{"formula": "β-Ge3N4", "sg": "P63/m", "case": "+3% biaxial strain in the (11-20) plane", "xc": "r2SCAN", "directionally averaged hole effective mass (harmonic mean) [m0]": 1.446, "E_strain [meV atom⁻¹]": 23.46, "average in-plane normal stress (+ tensile, − compressive) [GPa]": 10.05}